Calculated properties

linear response in r2SCAN predicts that B19 MoRh has a λ_ep of 0.63. linear response in PBEsol gives tetragonal LaCuSb₂ (P4/nmm, no. 129) a λ_ep of 0.42. linear response in r2SCAN predicts that TiNb5C5 (Cm) (spin-orbit: if heavy) has a λ_ep of 0.39. linear response in r2SCAN gives rhombohedral Y₂Ir₃Si (R-3m, no. 166) a λ_ep of 0.62. linear response in r2SCAN gives tetragonal NdNiRuGe₂ (P4/nmm, no. 129) a λ_ep of 0.47. linear response in r2SCAN predicts that ZrNbGa (P63/mmc) (spin-orbit: if heavy) has a λ_ep of 0.34. linear response in r2SCAN predicts that tetragonal Cu₈Al (I4/mmm, no. 139) has a λ_ep of 0.19. linear response in r2SCAN predicts that tetragonal Sm₂MgCu₂ (P4/mbm, no. 127) has a λ_ep of 0.60. linear response in r2SCAN gives V₂AlC MAX phase (P6₃/mmc, no. 194) a λ_ep of 0.36. linear response in PBEsol gives antiperovskite La₃InO (Pm-3m, no. 221) a λ_ep of 0.31. linear response in r2SCAN gives tetragonal BaIrGe₃ (I4mm, no. 107) a λ_ep of 0.39. linear response in r2SCAN predicts that hexagonal Cu₅Si (P-62m, no. 189) has a λ_ep of 0.33.